First-principles data

PBEsol on rescaled r2SCAN geometries run on an extra B atom in amorphous Ru50Ta50, in one cell, at the most stable site, with nearby atoms Ru 2.09, Ru 2.12, Ru 2.13, Ta 2.36, Ru 2.44, Ta 2.47, Ta 2.54, Ta 2.81 Å away, without zero-point energy (remark: not checked against measurements; a learned potential made the glass) finished: dissolution energy at the most stable site, per atom, with α-rhombohedral B as reference = -1.33 eV
r²SCAN run on excess helium atom in a-Ta4N5, zero-point energy omitted, average of the model structures (remark: not checked against measurements; a cell of the glass isn't fully settled; a learned potential made the glass) finished: Es at the lowest-energy site per atom, relative to gas-phase He = 0.72 eV
PBEsol on rescaled r2SCAN geometries run on excess oxygen atom in a-W2N, one simulation cell, energetically preferred site, four W atoms at 2.03, 2.03, 2.10 and 2.35 Å, ZPE neglected (remark: not checked against measurements; a cell of the glass isn't fully settled; a most stable site has a host atom moved to another place, and a lower one may have been missed; a learned potential made the glass) finished: solution energy per atom at the most stable site relative to triplet O2 gas = -3.06 eV
RPBE on rescaled r2SCAN geometries run on excess nitrogen atom in a-Ru70Ta30, in one cell, at the most stable site, with nearby atoms Ta 2.00, Ta 2.03, Ta 2.05, Ru 2.21, Ru 2.29 Å away, without zero-point energy (remark: not checked against measurements; the glass itself settled at a site, which makes this unsure; a most stable site has a host atom moved to another place, and a lower one may have been missed; a learned potential made the glass) finished: energy of solution per solute atom at the most favorable site with respect to gas-phase N2 = -0.26 eV
RPBE on rescaled r2SCAN geometries run on excess nitrogen atom in a-W36Si14N50, zero-point energy omitted, average of the model structures (remark: not checked against measurements; the glass itself settled at a site, which makes this unsure; a learned potential made the glass) finished: energy of solution per solute atom at the most favorable site with respect to gas-phase N2 = -0.92 eV
r²SCAN run on excess sulfur atom in a-Ti35Si22N43, zero-point energy omitted, average of the model structures (remark: not checked against measurements; a site's energy may be too low, if the glass itself settled; a most stable site has a host atom moved to another place, and a lower one may have been missed; the glass itself settled at a site, which makes this unsure; a learned potential made the glass) finished: solution energy per atom at the most stable site relative to triplet S2 gas = -2.19 eV
RPBE on rescaled r2SCAN geometries run on an extra S atom in amorphous Ru50Ta50, mean over cells, without zero-point energy (remark: not checked against measurements; a learned potential made the glass) finished: solution energy per atom at the most stable site relative to triplet S2 gas = -1.50 eV
RPBE on rescaled r2SCAN geometries run on an extra Cl atom in amorphous Ta50C25N25, in one cell, at the most stable site, with nearby atoms Ta 2.40, Ta 2.44, C 2.56, Ta 2.63, C 2.75 Å away, without zero-point energy (remark: not checked against measurements; the glass itself settled at a site, which makes this unsure; a most stable site has a host atom moved to another place, and a lower one may have been missed; a learned potential made the glass) finished: energy of solution per solute atom at the most favorable site with respect to gas-phase Cl2 = -0.34 eV
PBEsol on rescaled r2SCAN geometries run on excess hydrogen atom in a-Ta4N, one simulation cell, energetically preferred site, four Ta atoms at 1.95, 1.98, 2.06 and 2.09 Å, ZPE neglected (remark: not checked against measurements; a learned potential made the glass) finished: energy of solution per solute atom at the most favorable site with respect to gas-phase H2 = -0.59 eV
r²SCAN run on excess hydrogen atom in a-TaC, one cell, most stable site, distances to neighboring Ta atoms 1.93, 2.00 and 2.05 Å, without ZPE correction (remark: not checked against measurements; a learned potential made the glass) finished: energy of solution per solute atom at the most favorable site with respect to gas-phase H2 = -0.39 eV
r²SCAN run on excess sulfur atom in a-W2N, zero-point energy omitted, average of the model structures (remark: not checked against measurements; a site's energy may be too low, if the glass itself settled; a cell of the glass isn't fully settled; a most stable site has a host atom moved to another place, and a lower one may have been missed; the glass itself settled at a site, which makes this unsure; a learned potential made the glass) finished: solution energy per atom at the most stable site relative to triplet S2 gas = -1.71 eV
RPBE on rescaled r2SCAN geometries run on excess sulfur atom in a-MoN, in one cell, at the most stable site, with nearby atoms Mo 2.32, Mo 2.41, Mo 2.53, Mo 2.58, N 2.63, N 2.64 Å away, without zero-point energy (remark: not checked against measurements; a cell of the glass isn't fully settled; a most stable site has a host atom moved to another place, and a lower one may have been missed; a learned potential made the glass) finished: solution energy per atom at the most stable site relative to triplet S2 gas = -1.05 eV
PBEsol on rescaled r2SCAN geometries run on excess argon atom in a-MoN, in one cell, at the most stable site, with nearby atoms Mo 2.82, Mo 2.86, N 2.92, N 2.96, N 3.10, N 3.21, N 3.23, Mo 3.31, Mo 3.35, Mo 3.39, Mo 3.43 Å away, without zero-point energy (remark: not checked against measurements; the glass itself settled at a site, which makes this unsure; a most stable site has a host atom moved to another place, and a lower one may have been missed; a learned potential made the glass) finished: Es at the lowest-energy site per atom, relative to gas-phase Ar = 2.60 eV
PBEsol on rescaled r2SCAN geometries run on an extra S atom in amorphous Ti42Si8N50, in one cell, at the most stable site, with nearby atoms Si 2.19, Ti 2.31, Ti 2.56 Å away, without zero-point energy (remark: not checked against measurements; a cell of the glass isn't fully settled; a most stable site has a host atom moved to another place, and a lower one may have been missed; a learned potential made the glass) finished: solution energy per atom at the most stable site relative to triplet S2 gas = -3.08 eV
r²SCAN run on excess nitrogen atom in a-Al60Ti40, in one cell, at the most stable site, with nearby atoms Al 1.99, Ti 2.03, Ti 2.03, Al 2.05, Ti 2.21, Ti 2.26 Å away, without zero-point energy (remark: not checked against measurements; a learned potential made the glass) finished: energy of solution per solute atom at the most favorable site with respect to gas-phase N2 = -2.97 eV
PBEsol on rescaled r2SCAN geometries run on excess hydrogen atom in a-Ti42C17N41, zero-point energy omitted, average of the model structures (remark: not checked against measurements; a learned potential made the glass) finished: energy of solution per solute atom at the most favorable site with respect to gas-phase H2 = -0.68 eV